Computed values

| Compound | System | Functional | Remark | Result |
|---|---|---|---|---|
| substrate-free ZrO$_2$ film 5 cation layers thick, cut parallel to the (111) plane of the monoclinic P21/c crystal | with 4 adsorbed H$_2$O per face in a 49 Å² surface unit cell | r²SCAN+rVV10 | not checked against measurements | ⟨d$_M$–OH⟩ for surface μ_2-OH 2.17 Å; avg. OH Bader charge (at the surface, bound to 2 cations) -0.70 e; average bond length d$_{avg}$ between surface H$_2$O and its 1 coordinating cation 2.40 Å; mean net Bader charge of H$_2$O attached to 1 cation at the surface 0.01 e |
| a free-standing (110) film of 6 cation layers cut from tetragonal (P42/nmc) HfO2 | indexed on a 3.6 × 3.6 × 5.2 Å cell, with 1 NH3 taken up on each face per 26 Å² cell | r²SCAN+rVV10 | not checked against measurements; the film left that phase as it relaxed, and what it became depends on the search | ⟨d$_M$–OH⟩ for surface μ_2-OH 2.15 Å; avg. OH Bader charge (at the surface, bound to 2 cations) -0.70 e |